Simulation summary

Compound & Symmetry & Theory & Bulk modulus [GPa] \\
\hline
BeZn3S3Se & P3m1 & DFT-PBEsol & 79 \\